Simulation summary

Calculations on Y2IrAg in Fm-3m with r2SCAN yield a modulus of elasticity in shear of 34 GPa and an elastic modulus of 93 GPa. Calculations on a (0 2 1) slab of TaMo5N9 in Cm with r2SCAN yield a surface energy per unit area of 2.00 J/m^2. With HSE06, we obtain for Gd7AlTaV7O32 in Fmm2 a ρ of 5.65 g/cm3 and an energy above the convex hull of competing phases of 59 meV/atom. With r2SCAN, we obtain for a (0 0 1) slab of Ba3Sr4Ge13 in P21/m a surface energy per unit area of 0.31 J/m^2. Calculations on CuTcO4 in Cmcm with r2SCAN yield a bulk modulus B0 of 43 GPa. With r2SCAN+rVV10, we obtain for Cu2Ga2Te3S in C2 a net spin moment of 0.00 μB per atom. Calculations on Co7AsP3 in I4/mmm with r2SCAN yield a modulus of elasticity in shear of 84 GPa and an elastic modulus of 218 GPa. With r2SCAN, we obtain for a (1 1 1) slab of HfZnAlGe in Pmmm a surface energy per unit area of 0.82 J/m^2. Calculations on Cu in dilute solid solution in Ti2TaW2C5 in P63/mmc with r2SCAN yield a Cu solution energy E_sol of 2.26 eV, a Cu dissolution enthalpy under solute-saturated conditions of 2.26 eV and a Cu solute misfit volume ΔV of -2.0 Å^3. With r2SCAN, we obtain for KCr4S8 in R-3m (remark: the magnetic order is undecided) a site magnetic moment (max.) of 2.38 μB, a magnetisation μ0M of 0.00 T, a spin polarization ratio at the Fermi energy (absolute value) of 0.00 % and a lowest energy among non-FM spin configurations, referenced to FM of -2 meV per magnetic atom. With r2SCAN, we obtain for SrCaTiO4 in Pbcm a net spin moment of 0.00 μB per atom. With r2SCAN, we obtain for the (01-1) surface of Ag16PdTa15O47F in P1 (remark: may be polar) a surface energy per unit area of 1.19 J/m^2. With r2SCAN, we obtain for a (1 0 3) slab of NaNi2Si2 in I4/mmm (without spin polarization) a work function φ of 4.03 eV. Calculations on RbInTeSe in Ima2 with r2SCAN+rVV10 yield a modulus of elasticity in shear of 14 GPa and an elastic modulus of 34 GPa. Calculations on eta2-CuAl with r2SCAN (remark: −1.52 eV and −1.93 eV on other faces) yield a Cl adsorption energy (r2SCAN) of -1.64 eV. Calculations on a (10-10) slab of Au5Bi2Sb4 in P-3m1 with r2SCAN+D4 yield a work function φ of 4.38 eV. Calculations on MnFe3N4 in P-4m2 with r2SCAN yield a bulk modulus B0 of 163 GPa. Calculations on Np2Te3 in Pnma with r2SCAN+rVV10 yield a net spin moment of 1.60 μB per atom. With r2SCAN, we obtain for warwickite MgScO(BO3) a formation energy of -3.23 eV/atom. With r2SCAN+rVV10, we obtain for Bi2MoO6 in P21 a net spin moment of 0.00 μB per atom. Calculations on Ba5Ag6C32 in P-3m1 with r2SCAN+rVV10 yield a formation energy of -0.10 eV/atom. With r2SCAN0, we obtain for Ba24HgHf5O34(O2) in P1 a formation energy of -2.94 eV/atom. Calculations on Nb2TeSe3I4 in Cm with r2SCAN+rVV10 yield a modulus of elasticity in shear of 13 GPa and an elastic modulus of 32 GPa. With r2SCAN, we obtain for a (1 3 1) slab of Mg2PaN3 in C2/m an ionisation energy of 3.59 eV. Calculations on NiPt2P6 in Pbca with r2SCAN yield a modulus of elasticity in shear of 124 GPa and an elastic modulus of 302 GPa. Calculations on Ba21OSe6S8F12 in P-31m with r2SCAN yield a modulus of elasticity in shear of 25 GPa and an elastic modulus of 63 GPa. Calculations on SrNiTeO6 in P312 with r2SCAN+U yield a formation energy of -1.66 eV/atom. Calculations on Ta9S2 in I4/mmm with r2SCAN+rVV10 yield a net spin moment of 0.00 μB per atom. With r2SCAN+rVV10, we obtain for a (10-14) slab of Li2Rh3Sn in P-3m1 a surface energy per unit area of 1.89 J/m^2. With r2SCAN, we obtain for a (1 1 0) slab of Th2TiN3 in Immm a surface energy per unit area of 1.55 J/m^2. Calculations on BN in P-62c with r2SCAN+rVV10 yield a formation energy of -1.40 eV/atom. Measurements on BN (hexagonal, P63/mmc) find a formation enthalpy of -254.4 kJ/mol (298 K). Calculations on BiAs3O9 in Cc with r2SCAN yield a calculated band gap Eg of 3.63 eV.